Relaxed structures from a DFT study of an O vacancy holding one H in amorphous In-Mg-Zn oxide (In:Mg:Zn = 3:1:2)

They can include metastable forms and reference structures, such as a clean host or a free molecule. Learned potentials proposed many of the starting structures, and made any amorphous part.

A periodic cell (In36Mg12O90Zn24), relaxed in r2SCAN:
162
Lattice="12.7287 0 0 0 12.7287 0 0 0 12.7287" pbc="T T T"
O 11.331 2.638 0.263
O 1.131 10.556 0.323
O 7.15 11.037 0.314
O 3.003 6.321 0.539
In 5.243 7.192 0.667
In 1.962 8.374 0.741
O 10.533 9.288 0.697
O 10.078 6.559 0.786
Zn 8.482 9.522 0.756
In 2.467 12.181 0.848
Zn 11.983 5.79 0.919
O 7.785 3.807 0.971
O 4.155 9.078 0.953
Mg 9.428 12.383 0.951
O 11.459 12.386 1.003
O 0.878 4.034 1.138
In 8.085 5.927 1.084
O 0.042 7.561 1.125
Zn 11.996 10.461 1.083
O 7.278 7.982 1.329
Zn 2.038 2.335 1.559
O 5.202 1.684 1.677
O 9.061 1.372 1.814
In 4.947 3.886 1.813
Zn 12.009 3.162 2.029
Mg 2.178 5.278 2.094
Mg 11.031 7.989 2.216
O 8.919 10.986 2.191
O 1.454 0.617 2.252
O 5.26 5.908 2.281
Zn 7.023 11.396 2.283
In 7.304 2.279 2.561
O 3.055 3.557 2.63
O 11.334 4.901 2.616
O 2.282 8.692 2.797
O 3.497 11.663 2.771
In 4.073 9.647 3.003
In 12.386 12.672 2.96
Zn 4.836 0.425 3.129
O 11.89 10.639 3.111
O 7.906 5.947 3.221
O 6.118 9.921 3.238
O 6.823 0.285 3.403
Zn 9.572 4.997 3.443
In 7.463 8.075 3.41
Mg 9.993 1.677 3.53
O 11.905 1.961 3.498
O 5.926 3.406 3.622
O 9.517 8.4 3.583
O 1.506 5.961 3.775
O 8.882 3.197 3.873
In 9.933 10.523 3.937
O 11.947 7.513 4.049
Mg 5.99 5.371 4.148
Zn 12.266 5.531 4.185
Zn 3.719 2.827 4.397
In 1.183 8.071 4.374
O 9.976 0.033 4.642
In 2.43 11.851 4.703
O 3.864 0.829 4.798
O 6.123 7.817 4.987
O 0.488 12.654 4.968
O 4.17 4.689 5.106
O 8.082 10.507 5.078
In 7.878 0.022 5.24
Mg 0.305 1.938 5.194
O 3.88 10.087 5.186
O 10.144 5.381 5.356
In 10.382 7.58 5.431
O 1.151 9.988 5.366
In 5.984 10.053 5.434
O 1.983 2.856 5.489
In 2.161 5.003 5.529
In 8.518 3.9 5.835
Zn 12.271 11.024 5.835
O 10.717 9.784 5.881
O 6.861 5.075 6
O 0.07 5.175 6.044
O 6.171 12.099 6.169
O 8.451 1.85 6.315
O 1.964 7.424 6.365
O 11.754 2.381 6.62
In 10.33 0.876 6.708
Zn 5.177 4.218 6.7
O 8.699 7.721 6.74
In 4.47 0.349 6.807
In 6.612 7.172 6.917
O 2.657 11.859 6.939
Zn 11.3 4.275 6.958
In 2.488 9.584 6.95
In 8.811 9.912 6.991
Zn 0.313 6.656 7.269
O 8.886 12.027 7.335
O 4.573 2.415 7.442
Mg 2.58 2.72 7.375
O 6.611 9.411 7.42
O 11.269 7.37 7.481
O 11.807 12.12 7.519
O 5.052 5.978 7.649
O 2.475 4.648 7.691
O 9.332 4.401 7.831
In 3.159 6.635 8.17
Zn 7.113 12.381 8.22
In 1.063 12.256 8.308
In 9.306 6.492 8.375
O 3.749 8.697 8.359
O 1.414 1.61 8.463
O 0.855 10.013 8.502
Zn 5.274 10.101 8.631
O 5.15 12.105 8.561
In 11.756 9.013 8.655
Mg 12.184 2.187 8.773
O 10.293 1.408 8.873
O 11.992 4.154 8.939
O 9.864 9.831 8.875
O 1.166 6.656 9.047
O 7.247 1.34 9.147
Zn 1.106 4.65 9.107
O 7.318 6.859 9.069
Mg 5.501 2.225 9.238
In 8.601 2.879 9.155
In 10.205 12.027 9.213
Mg 5.811 5.629 9.432
O 6.482 3.869 9.735
O 8.1 11.643 9.927
O 4.051 6.322 10.165
O 10.182 6.635 10.191
O 1.955 12.082 10.241
Zn 3.964 12.138 10.228
O 4.114 1.411 10.342
Zn 10.857 4.853 10.423
Zn 8.509 9.938 10.377
O 4.554 10.285 10.411
Mg 2.088 1.552 10.528
Mg 3.875 8.391 10.465
O 11.805 11.655 10.562
O 0.054 1.828 10.736
O 1.974 3.827 10.693
O 12.13 8.699 10.704
O 9.387 3.668 10.922
Zn 0.65 7.134 10.857
In 0.886 10.342 10.877
Zn 7.668 0.45 10.996
Zn 7.216 7.381 10.978
O 2.061 8.492 11.33
In 3.328 5.065 11.624
O 5.553 8.226 11.588
O 8.572 8.617 11.595
Zn 6.679 3.875 11.73
O 12.361 5.564 11.664
O 9.495 0.554 11.868
In 11.622 0.592 11.88
In 0.257 3.536 11.92
In 10.549 7.846 11.874
O 6.859 1.829 12.001
O 6.757 5.86 12.145
In 5.381 10.266 12.341
In 4.733 1.472 12.368
O 4.711 3.753 12.449
O 4.26 12.066 12.507
O 2.465 1.457 12.602
In 9.185 2.544 12.699

A periodic cell (HIn36Mg12O89Zn24, charge +1), relaxed in r2SCAN:
162
Lattice="12.7287 0 0 0 12.7287 0 0 0 12.7287" pbc="T T T"
O 7.084 11.194 0.164
O 11.329 2.642 0.29
O 1.134 10.559 0.308
O 2.981 6.33 0.507
In 5.211 7.202 0.618
In 1.939 8.378 0.707
O 10.534 9.307 0.696
Zn 8.486 9.549 0.708
O 7.687 3.771 0.842
O 10.024 6.571 0.762
Zn 11.963 5.802 0.893
O 4.139 9.085 0.929
In 2.405 12.217 0.87
In 8.022 5.944 1.037
O 0.016 7.576 1.09
Zn 12.031 10.455 1.101
O 11.531 12.397 1.06
Mg 9.566 12.459 1.145
O 0.821 4.054 1.162
O 7.244 8.046 1.279
O 5.242 1.663 1.583
Zn 1.948 2.34 1.581
In 4.896 3.843 1.742
O 9.1 1.443 1.918
Zn 11.923 3.186 2.079
Mg 2.155 5.289 2.078
O 8.851 10.958 2.129
O 5.253 5.866 2.202
Mg 11.022 7.981 2.195
Zn 6.978 11.443 2.203
O 1.395 0.631 2.313
In 7.296 2.305 2.553
O 3.026 3.558 2.598
O 11.306 4.973 2.6
O 2.267 8.689 2.76
O 3.487 11.707 2.751
In 4.03 9.689 2.963
Zn 4.841 0.475 3.097
O 11.915 10.629 3.105
In 12.296 12.721 3.054
O 7.815 6.023 3.174
O 6.096 9.955 3.181
O 6.833 0.287 3.37
Zn 9.543 5.164 3.391
In 7.424 8.133 3.369
O 11.82 2.027 3.581
O 5.836 3.345 3.581
O 9.492 8.394 3.562
O 8.801 3.416 3.733
Mg 9.88 1.784 3.791
O 1.485 5.984 3.759
In 9.948 10.489 3.862
O 11.927 7.543 4.041
Mg 5.961 5.276 4.051
Zn 12.252 5.561 4.169
In 1.162 8.103 4.344
Zn 3.697 2.854 4.371
O 10.086 12.594 4.532
In 2.429 11.92 4.685
O 3.874 0.864 4.769
O 0.483 12.702 5.022
O 4.153 4.735 5.07
O 6.183 7.979 5.097
O 3.864 10.092 5.142
O 8.078 10.449 5.085
Mg 0.291 1.996 5.208
In 7.914 12.671 5.198
O 10.075 5.468 5.33
O 1.164 10.026 5.327
In 10.359 7.602 5.426
In 5.952 10.106 5.371
O 1.973 2.893 5.471
In 2.136 5.031 5.51
O 8.813 1.816 5.743
In 8.555 3.923 5.784
O 10.767 9.773 5.842
Zn 12.285 11.041 5.792
O 6.831 5.017 5.911
O 0.018 5.195 6.031
O 6.146 12.083 6.072
O 1.939 7.446 6.344
In 10.405 0.825 6.709
O 11.764 2.393 6.662
Zn 5.114 4.171 6.668
In 4.519 0.409 6.783
In 6.655 6.957 6.831
O 8.64 7.837 6.78
In 2.489 9.601 6.907
In 8.97 9.993 6.941
O 2.702 11.884 6.922
Zn 11.292 4.282 6.999
Zn 0.286 6.678 7.25
O 8.854 12.074 7.291
O 4.484 2.445 7.429
Mg 2.52 2.74 7.374
O 11.229 7.399 7.493
O 11.791 12.08 7.54
O 5.048 5.917 7.643
H 6.485 9.668 7.586
O 2.429 4.679 7.667
O 9.297 4.421 7.799
In 3.154 6.646 8.129
O 3.79 8.712 8.287
In 1.079 12.276 8.256
Zn 7.16 12.513 8.328
O 7.168 1.669 8.361
In 9.304 6.524 8.374
O 1.356 1.627 8.455
O 0.872 10.031 8.471
O 5.206 12.157 8.54
In 11.774 9.053 8.638
Zn 5.241 10.169 8.572
Mg 12.148 2.215 8.797
O 10.254 1.422 8.858
O 11.962 4.189 8.949
O 9.877 9.907 8.865
O 1.152 6.697 9.019
O 7.281 6.903 9.011
Zn 1.077 4.692 9.102
Mg 5.508 2.237 9.226
In 8.526 2.898 9.208
In 10.219 12.091 9.284
Mg 5.796 5.646 9.455
O 6.473 3.894 9.787
O 8.116 11.777 9.964
O 4.025 6.351 10.133
O 10.088 6.632 10.229
O 1.915 12.102 10.208
Zn 3.921 12.173 10.171
O 4.033 1.43 10.268
Zn 8.489 10.009 10.307
O 4.51 10.321 10.344
Zn 10.832 4.872 10.438
Mg 3.852 8.414 10.407
Mg 2.029 1.564 10.5
O 11.777 11.66 10.632
O 0.003 1.847 10.747
O 1.934 3.846 10.677
O 12.109 8.712 10.68
Zn 0.633 7.151 10.836
O 9.396 3.644 10.93
Zn 7.205 7.441 10.948
In 0.878 10.365 10.87
O 2.047 8.512 11.298
O 5.526 8.274 11.542
Zn 7.582 0.002 11.609
In 3.304 5.081 11.585
O 12.343 5.578 11.647
O 8.552 8.705 11.551
O 6.727 1.692 11.655
Zn 6.655 3.855 11.736
In 11.637 0.596 11.94
In 0.246 3.549 11.937
In 10.527 7.88 11.864
O 9.486 0.522 12.026
O 6.715 5.914 12.098
In 4.665 1.466 12.289
In 5.29 10.285 12.296
O 4.678 3.744 12.385
O 4.175 12.068 12.478
O 2.395 1.474 12.605
In 9.217 2.545 12.719

A periodic cell (HIn36Mg12O89Zn24, charge +1), relaxed in HSE06:
162
Lattice="12.7287 0 0 0 12.7287 0 0 0 12.7287" pbc="T T T"
In 9.251 2.574 0
O 7.062 11.176 0.162
O 11.339 2.657 0.288
O 1.128 10.565 0.306
O 2.975 6.323 0.502
In 5.211 7.204 0.639
O 10.016 6.569 0.743
In 1.938 8.369 0.717
O 10.531 9.297 0.687
Zn 8.478 9.557 0.696
O 7.716 3.766 0.829
Zn 11.96 5.811 0.888
O 4.139 9.08 0.943
In 2.407 12.208 0.868
In 8.023 5.948 1.031
O 11.536 12.414 1.046
O 0.02 7.578 1.101
Zn 12.013 10.468 1.097
O 0.83 4.04 1.166
Mg 9.58 12.494 1.172
O 7.243 8.046 1.287
O 5.239 1.664 1.577
Zn 1.96 2.337 1.561
In 4.893 3.834 1.747
O 9.116 1.472 1.935
Zn 11.921 3.193 2.086
Mg 2.164 5.279 2.083
O 8.86 10.977 2.115
O 5.234 5.857 2.203
Mg 11.021 7.988 2.193
Zn 6.984 11.435 2.209
O 1.396 0.63 2.277
In 7.314 2.313 2.551
O 3.032 3.547 2.597
O 11.308 4.98 2.6
O 2.28 8.674 2.765
O 3.478 11.707 2.764
In 12.322 0.002 3.034
In 4.024 9.699 2.966
Zn 4.848 0.487 3.108
O 7.817 6.023 3.149
O 11.888 10.668 3.101
O 6.088 9.948 3.181
O 6.844 0.297 3.363
Zn 9.544 5.162 3.404
In 7.428 8.124 3.367
O 11.825 2.01 3.578
O 5.862 3.349 3.555
O 9.488 8.406 3.564
Mg 9.885 1.784 3.81
O 8.812 3.413 3.756
O 1.495 5.973 3.768
In 9.931 10.508 3.856
Mg 5.962 5.259 4.042
O 11.936 7.559 4.046
Zn 12.257 5.58 4.167
In 1.176 8.092 4.343
Zn 3.658 2.841 4.378
O 10.055 12.605 4.56
In 2.452 11.909 4.705
O 3.872 0.862 4.784
O 0.511 12.69 4.994
O 4.143 4.703 5.072
O 6.214 7.992 5.099
O 3.87 10.089 5.143
O 8.074 10.469 5.085
Mg 0.286 1.97 5.216
In 7.901 12.686 5.204
O 10.061 5.495 5.331
O 1.173 10.012 5.325
In 10.363 7.617 5.422
In 5.956 10.111 5.36
O 1.951 2.888 5.488
In 2.129 5.016 5.515
O 8.79 1.827 5.772
In 8.557 3.934 5.789
O 10.756 9.783 5.812
Zn 12.289 11.04 5.768
O 6.834 5.022 5.907
O 0.018 5.198 6.03
O 6.131 12.088 6.043
O 1.942 7.445 6.341
O 11.75 2.38 6.65
In 10.386 0.83 6.71
Zn 5.106 4.174 6.673
In 4.529 0.408 6.796
In 6.664 6.958 6.819
O 8.647 7.847 6.789
In 2.475 9.595 6.908
In 8.983 10.004 6.918
O 2.705 11.877 6.931
Zn 11.312 4.268 7.008
Zn 0.292 6.68 7.247
O 8.85 12.07 7.298
O 4.485 2.433 7.441
Mg 2.522 2.733 7.383
O 11.238 7.419 7.483
O 11.8 12.095 7.522
O 5.048 5.939 7.627
H 6.476 9.654 7.561
O 2.435 4.681 7.661
O 9.296 4.433 7.798
In 3.154 6.646 8.129
O 3.759 8.713 8.291
In 1.077 12.269 8.251
O 7.175 1.677 8.388
In 9.301 6.531 8.367
Zn 7.177 12.522 8.367
O 1.351 1.615 8.458
O 0.85 10.027 8.463
O 5.221 12.149 8.537
Zn 5.218 10.162 8.566
In 11.773 9.041 8.652
Mg 12.149 2.204 8.802
O 9.892 9.915 8.836
O 10.259 1.416 8.854
O 11.977 4.173 8.947
O 1.158 6.688 9.02
O 7.282 6.899 9.005
Zn 1.092 4.686 9.114
In 8.528 2.909 9.206
Mg 5.518 2.223 9.265
In 10.235 12.088 9.256
Mg 5.791 5.645 9.429
O 6.468 3.904 9.788
O 8.161 11.784 9.982
O 4.024 6.343 10.125
O 10.117 6.646 10.2
O 1.902 12.078 10.194
Zn 3.915 12.16 10.169
O 4.017 1.413 10.267
Zn 8.523 10.003 10.28
Zn 10.838 4.874 10.424
Mg 3.838 8.409 10.418
O 4.515 10.309 10.353
Mg 2.024 1.546 10.502
O 11.76 11.669 10.632
O 1.942 3.862 10.698
O 12.099 8.717 10.687
O 0.004 1.849 10.764
Zn 0.624 7.153 10.832
O 9.406 3.633 10.918
In 0.867 10.365 10.879
Zn 7.18 7.436 10.956
O 2.035 8.517 11.314
O 8.544 8.701 11.532
Zn 7.587 0.005 11.624
O 6.672 1.67 11.611
In 3.325 5.083 11.588
O 12.344 5.56 11.648
O 5.502 8.261 11.562
Zn 6.643 3.844 11.739
In 11.617 0.602 11.928
In 0.262 3.548 11.945
In 10.506 7.879 11.858
O 9.476 0.558 12.062
O 6.714 5.915 12.122
In 4.649 1.454 12.29
In 5.274 10.274 12.303
O 4.674 3.743 12.398
O 4.167 12.054 12.488
O 2.407 1.459 12.595

A periodic cell (In36Mg12O90Zn24), relaxed in HSE06:
162
Lattice="12.7287 0 0 0 12.7287 0 0 0 12.7287" pbc="T T T"
O 11.345 2.654 0.261
O 1.128 10.561 0.317
O 7.107 10.993 0.326
O 2.993 6.311 0.534
In 5.243 7.188 0.69
O 10.529 9.278 0.691
Zn 8.469 9.526 0.742
O 10.071 6.559 0.764
In 1.961 8.362 0.751
In 2.465 12.173 0.848
Zn 11.978 5.799 0.908
O 7.825 3.806 0.963
O 4.148 9.063 0.972
Mg 9.466 12.425 0.99
O 11.48 12.401 0.99
O 0.885 4.019 1.144
In 8.088 5.925 1.081
O 0.047 7.561 1.139
Zn 11.983 10.469 1.084
O 7.277 7.971 1.337
Zn 2.042 2.328 1.544
O 5.192 1.681 1.674
O 9.085 1.403 1.837
In 4.934 3.872 1.821
Zn 12.001 3.173 2.037
Mg 2.183 5.267 2.097
O 1.45 0.611 2.226
Mg 11.027 7.987 2.212
O 8.925 11.003 2.176
O 5.243 5.893 2.279
Zn 7.025 11.384 2.286
In 7.322 2.286 2.553
O 3.053 3.544 2.632
O 11.334 4.914 2.617
O 2.289 8.684 2.804
O 3.486 11.664 2.784
In 4.065 9.659 3.009
In 12.4 12.683 2.951
Zn 4.842 0.433 3.14
O 11.865 10.676 3.11
O 7.91 5.949 3.202
O 6.106 9.914 3.245
O 6.834 0.294 3.394
In 7.465 8.063 3.407
O 11.907 1.952 3.498
Zn 9.575 4.997 3.463
Mg 9.996 1.687 3.564
O 5.956 3.409 3.589
O 9.512 8.401 3.587
O 1.518 5.957 3.781
O 8.888 3.205 3.895
In 9.918 10.527 3.925
Mg 6.003 5.343 4.131
O 11.954 7.531 4.06
Zn 12.275 5.553 4.178
Zn 3.667 2.807 4.405
In 1.193 8.066 4.374
O 9.961 0.04 4.659
In 2.445 11.844 4.72
O 3.861 0.824 4.812
O 0.512 12.647 4.949
O 6.153 7.83 4.991
O 4.157 4.652 5.102
O 8.079 10.522 5.072
In 7.868 0.029 5.236
Mg 0.295 1.917 5.202
O 3.885 10.087 5.191
O 10.134 5.397 5.371
In 10.386 7.592 5.435
O 1.157 9.981 5.367
In 5.988 10.056 5.428
O 1.956 2.853 5.505
In 2.155 4.991 5.531
In 8.513 3.901 5.845
Zn 12.27 11.022 5.817
O 10.701 9.794 5.855
O 6.859 5.07 5.993
O 0.074 5.181 6.037
O 6.163 12.103 6.147
O 8.447 1.851 6.306
O 1.967 7.429 6.362
O 11.735 2.373 6.607
In 10.313 0.882 6.709
Zn 5.167 4.224 6.697
In 4.48 0.345 6.817
O 8.709 7.725 6.753
In 6.622 7.175 6.907
O 2.663 11.854 6.948
Zn 11.312 4.27 6.953
In 2.475 9.581 6.95
In 8.814 9.919 6.97
Zn 0.32 6.657 7.266
O 8.885 12.024 7.333
Mg 2.575 2.716 7.382
O 6.616 9.413 7.408
O 4.565 2.4 7.452
O 11.281 7.388 7.473
O 11.818 12.134 7.507
O 5.052 5.998 7.634
O 2.48 4.652 7.681
O 9.318 4.406 7.836
In 3.159 6.638 8.165
Zn 7.132 12.392 8.242
In 1.065 12.252 8.302
In 9.295 6.492 8.376
O 3.725 8.7 8.358
O 1.407 1.602 8.466
O 0.834 10.011 8.497
Zn 5.261 10.091 8.618
O 5.17 12.095 8.556
In 11.754 9.001 8.669
Mg 12.183 2.183 8.775
O 9.878 9.841 8.845
O 10.295 1.403 8.868
O 12.004 4.147 8.927
O 1.175 6.649 9.045
O 7.256 1.362 9.15
Zn 1.12 4.646 9.116
O 7.314 6.857 9.068
In 8.608 2.887 9.161
In 10.229 12.025 9.184
Mg 5.5 2.223 9.255
Mg 5.804 5.63 9.41
O 6.465 3.876 9.735
O 8.156 11.669 9.941
O 4.045 6.314 10.154
O 10.201 6.647 10.168
O 1.946 12.06 10.225
Zn 3.963 12.122 10.226
O 4.111 1.394 10.345
Zn 8.543 9.944 10.349
Zn 10.867 4.858 10.409
O 4.567 10.269 10.414
Mg 2.089 1.537 10.53
Mg 3.861 8.385 10.472
O 11.791 11.662 10.564
O 0.056 1.832 10.75
O 1.981 3.84 10.71
O 12.119 8.701 10.71
Zn 0.644 7.137 10.85
O 9.402 3.66 10.912
In 0.876 10.343 10.883
Zn 7.695 0.476 11.004
Zn 7.192 7.377 10.99
O 2.049 8.498 11.344
In 3.347 5.067 11.625
O 5.522 8.203 11.609
O 8.563 8.621 11.57
Zn 6.664 3.868 11.732
O 12.367 5.546 11.661
O 9.498 0.592 11.91
In 11.614 0.596 11.869
In 0.276 3.534 11.93
In 10.525 7.849 11.866
O 6.822 1.827 11.99
O 6.761 5.856 12.165
In 4.724 1.459 12.37
In 5.35 10.245 12.35
O 4.7 3.753 12.464
O 4.244 12.05 12.511
O 2.473 1.442 12.594
In 9.223 2.573 12.71

A periodic cell (In36Mg12O90Zn24), relaxed in r2SCAN:
162
Lattice="12.7287 0 0 0 12.7287 0 0 0 12.7287" pbc="T T T"
O 7.104 11.18 0.168
O 11.343 2.626 0.288
O 1.142 10.549 0.298
O 2.987 6.315 0.512
In 5.235 7.2 0.625
O 10.053 6.56 0.738
In 1.956 8.366 0.708
O 10.558 9.292 0.677
Zn 8.51 9.547 0.701
O 7.71 3.764 0.843
Zn 11.978 5.792 0.882
O 4.144 9.075 0.93
In 2.416 12.199 0.879
In 8.055 5.936 1.03
O 0.038 7.561 1.09
Zn 12.041 10.448 1.099
O 11.547 12.388 1.061
O 0.847 4.023 1.164
Mg 9.581 12.455 1.161
O 7.271 8.042 1.266
O 5.244 1.678 1.617
Zn 1.98 2.321 1.599
In 4.923 3.868 1.778
O 9.118 1.441 1.927
Zn 11.942 3.167 2.078
Mg 2.164 5.273 2.082
O 8.879 10.945 2.131
O 5.255 5.894 2.226
Mg 11.049 7.977 2.191
Zn 7.004 11.424 2.22
O 1.399 0.613 2.316
In 7.313 2.318 2.572
O 3.046 3.552 2.615
O 11.339 4.961 2.59
O 2.273 8.689 2.763
O 3.497 11.689 2.763
In 4.05 9.666 2.975
Zn 4.861 0.454 3.11
O 7.865 6.01 3.147
O 11.921 10.606 3.107
In 12.3 12.7 3.069
O 6.104 9.949 3.172
O 6.856 0.293 3.357
Zn 9.578 5.151 3.39
In 7.457 8.124 3.354
O 11.842 2.015 3.586
O 5.883 3.403 3.604
O 9.527 8.372 3.551
O 8.832 3.407 3.736
Mg 9.898 1.776 3.803
O 1.502 5.967 3.766
In 9.958 10.466 3.892
O 11.953 7.528 4.043
Mg 5.975 5.383 4.11
Zn 12.264 5.541 4.185
Zn 3.731 2.854 4.39
In 1.187 8.083 4.355
O 10.125 12.588 4.53
In 2.443 11.896 4.696
O 3.881 0.861 4.768
O 6.135 7.83 4.954
O 8.09 10.438 5.024
O 0.496 12.674 5.03
O 4.169 4.726 5.092
O 3.863 10.058 5.146
Mg 0.312 1.97 5.215
In 7.922 12.64 5.191
O 10.146 5.418 5.323
In 10.392 7.586 5.435
O 1.157 10 5.351
In 5.963 10.035 5.395
O 1.99 2.877 5.477
In 2.158 5.019 5.522
O 8.812 1.802 5.735
In 8.543 3.931 5.777
Zn 12.266 11.002 5.811
O 10.722 9.755 5.9
O 6.862 5.068 5.964
O 0.055 5.167 6.044
O 6.138 12.07 6.023
O 1.957 7.421 6.349
In 10.4 0.799 6.699
O 11.777 2.357 6.664
Zn 5.178 4.206 6.678
O 8.7 7.714 6.737
In 4.549 0.398 6.776
In 6.613 7.165 6.891
In 2.505 9.583 6.918
O 2.722 11.87 6.923
Zn 11.306 4.252 6.979
In 8.791 9.908 6.966
Zn 0.311 6.652 7.267
O 8.857 12.039 7.274
O 4.52 2.444 7.421
Mg 2.555 2.725 7.372
O 6.615 9.411 7.396
O 11.265 7.364 7.497
O 11.807 12.068 7.544
O 5.068 5.962 7.644
O 2.46 4.655 7.683
O 9.328 4.37 7.795
In 3.169 6.629 8.148
In 1.097 12.261 8.25
O 3.769 8.694 8.321
Zn 7.177 12.49 8.313
O 7.185 1.647 8.379
In 9.305 6.465 8.361
O 1.383 1.613 8.455
O 0.869 10.021 8.47
O 5.23 12.142 8.535
In 11.748 9.063 8.59
Zn 5.29 10.136 8.591
Mg 12.162 2.185 8.789
O 9.848 9.879 8.85
O 10.267 1.389 8.86
O 11.984 4.155 8.946
O 1.178 6.653 9.034
Zn 1.099 4.652 9.106
O 7.319 6.862 9.055
Mg 5.521 2.221 9.221
In 8.553 2.87 9.208
In 10.217 12.046 9.249
Mg 5.82 5.628 9.439
O 6.476 3.872 9.801
O 8.119 11.759 9.966
O 4.053 6.332 10.15
O 10.113 6.601 10.214
O 1.933 12.085 10.204
Zn 3.945 12.162 10.158
O 4.059 1.414 10.284
Zn 8.476 9.981 10.288
Zn 10.86 4.848 10.432
Mg 3.864 8.407 10.413
O 4.527 10.318 10.357
Mg 2.051 1.543 10.506
O 12.112 8.698 10.643
O 11.775 11.639 10.619
O 0.022 1.821 10.747
O 1.961 3.816 10.687
Zn 0.636 7.141 10.826
O 9.419 3.621 10.93
In 0.879 10.345 10.852
Zn 7.216 7.421 10.952
O 2.054 8.5 11.297
O 5.541 8.268 11.547
O 8.562 8.692 11.55
In 3.323 5.065 11.595
O 12.37 5.551 11.645
Zn 7.596 12.712 11.611
O 6.751 1.678 11.698
Zn 6.662 3.844 11.747
In 10.535 7.871 11.837
In 11.638 0.572 11.927
In 0.269 3.521 11.942
O 9.495 0.506 12.039
O 6.723 5.901 12.118
In 4.684 1.459 12.317
In 5.306 10.278 12.307
O 4.694 3.735 12.417
O 4.198 12.062 12.508
O 2.413 1.458 12.615
In 9.226 2.529 12.723

A periodic cell (HIn36Mg12O89Zn24, charge -1), relaxed in r2SCAN:
162
Lattice="12.7287 0 0 0 12.7287 0 0 0 12.7287" pbc="T T T"
O 11.34 2.653 0.273
O 1.131 10.554 0.328
O 7.036 11.031 0.389
O 2.975 6.317 0.534
O 10.062 6.595 0.702
In 5.236 7.183 0.656
O 10.492 9.316 0.671
Zn 8.414 9.564 0.664
In 1.955 8.372 0.774
O 7.789 3.803 0.945
Zn 11.944 5.835 0.874
In 2.469 12.172 0.865
In 8.085 5.932 1.036
O 4.155 9.062 1.001
Mg 9.427 12.405 0.957
O 11.461 12.397 1.013
O 0.889 4.029 1.136
Zn 11.981 10.461 1.051
O 0.035 7.576 1.157
O 7.257 7.992 1.293
Zn 2.025 2.327 1.557
O 5.192 1.666 1.676
O 9.073 1.386 1.824
In 4.936 3.844 1.811
Zn 12.021 3.178 2.037
Mg 2.182 5.269 2.095
O 5.253 5.853 2.211
Mg 10.998 8.005 2.178
O 8.896 11 2.166
O 1.469 0.607 2.275
Zn 6.994 11.335 2.361
In 7.314 2.277 2.561
O 3.043 3.535 2.639
O 11.327 4.92 2.579
O 2.287 8.698 2.826
O 3.522 11.644 2.763
In 12.393 12.664 2.961
Zn 4.844 0.406 3.135
O 7.948 5.926 3.143
In 4.103 9.621 3.066
O 11.894 10.628 3.076
O 6.824 0.287 3.416
Zn 9.573 4.973 3.421
In 7.427 8.046 3.381
O 6.133 9.885 3.409
Mg 10.005 1.664 3.542
O 11.914 1.963 3.493
O 5.949 3.411 3.611
O 9.483 8.404 3.565
O 1.503 5.96 3.773
O 8.899 3.181 3.882
In 9.935 10.529 3.886
O 11.924 7.511 4.027
Mg 5.961 5.399 4.119
Zn 12.267 5.541 4.147
Zn 3.682 2.783 4.403
In 1.155 8.081 4.378
O 9.998 0.028 4.656
O 5.994 7.386 4.717
In 2.444 11.843 4.706
O 3.88 0.809 4.819
O 0.496 12.649 4.966
O 4.14 4.625 5.098
O 8.12 10.545 5.092
In 7.873 0.016 5.246
Mg 0.279 1.925 5.203
O 3.844 10.126 5.197
O 10.101 5.388 5.349
In 10.341 7.557 5.391
O 1.141 9.979 5.392
O 1.952 2.836 5.495
In 2.14 4.983 5.524
In 5.964 9.959 5.679
In 8.514 3.872 5.833
O 10.787 9.767 5.8
Zn 12.292 11.042 5.843
O 6.847 5.01 6.016
O 0.039 5.174 6.017
O 6.205 12.098 6.243
O 8.455 1.831 6.327
O 1.946 7.419 6.37
O 11.73 2.378 6.626
In 10.324 0.855 6.746
Zn 5.162 4.166 6.68
In 6.503 7.128 6.732
O 8.612 7.81 6.709
In 4.478 0.309 6.849
In 9 9.967 6.908
Zn 11.283 4.278 6.96
In 2.505 9.591 6.959
O 2.648 11.866 6.971
Zn 0.277 6.655 7.246
Mg 2.557 2.703 7.378
O 11.221 7.374 7.44
O 8.896 12.022 7.377
O 4.545 2.383 7.457
O 11.798 12.098 7.53
O 5.002 5.939 7.608
O 2.431 4.636 7.686
O 9.322 4.408 7.826
In 3.126 6.625 8.155
In 9.225 6.515 8.33
In 1.041 12.251 8.325
Zn 7.131 12.372 8.28
O 3.764 8.682 8.372
O 1.383 1.61 8.467
O 0.856 9.996 8.526
O 5.165 12.024 8.612
In 11.76 8.971 8.67
Zn 5.272 10.044 8.748
Mg 12.164 2.194 8.784
O 9.87 9.819 8.847
O 10.29 1.396 8.897
O 11.971 4.163 8.932
O 1.121 6.672 9.035
O 7.264 6.861 9.017
H 6.855 9.495 8.995
O 7.223 1.362 9.138
Zn 1.081 4.66 9.111
Mg 5.484 2.241 9.249
In 8.598 2.879 9.153
In 10.185 12.001 9.307
Mg 5.785 5.632 9.384
O 6.461 3.881 9.728
Zn 8.13 9.811 10
O 8.177 11.698 10.005
O 4.019 6.302 10.143
O 10.161 6.675 10.127
Zn 3.925 12.138 10.246
O 4.089 1.408 10.329
O 1.916 12.105 10.255
Zn 10.83 4.894 10.398
Mg 2.065 1.554 10.527
Mg 3.814 8.352 10.483
O 4.355 10.264 10.483
O 11.822 11.659 10.598
O 0.038 1.847 10.738
O 1.962 3.833 10.685
O 12.111 8.703 10.716
O 9.383 3.688 10.912
Zn 0.612 7.127 10.872
Zn 7.18 7.401 10.946
In 0.895 10.334 10.883
Zn 7.663 0.468 11.023
O 2.018 8.459 11.358
O 8.493 8.732 11.497
In 3.32 5.06 11.626
O 12.344 5.556 11.645
O 5.499 8.212 11.577
Zn 6.668 3.879 11.718
In 10.429 7.94 11.794
O 9.508 0.597 11.891
In 11.633 0.605 11.896
In 0.254 3.548 11.923
O 6.825 1.834 11.99
O 6.76 5.864 12.105
In 5.311 10.254 12.345
In 4.713 1.47 12.362
O 4.696 3.739 12.437
O 4.237 12.087 12.504
O 2.435 1.458 12.599
In 9.208 2.572 12.702
